Computed values

## Si(111), with one H on each top Si atom, etch step (*Si)2SiF2 + HF(g) + HF(g) → (*Si)SiF3 + *SiH + HF(g) (HF breaking the Si-Si back bond, with a second HF as the proton's relay; once the site has reacted with 1 HF), 1.15 nm² cell
transition-state theory on RPBE//r²SCAN+rVV10 results
remark: r2SCAN+rVV10 missed its lab check on barriers
log10 of the unimolecular rate constant in s⁻¹ at 25 °C, adsorbed state to transition state: -12.6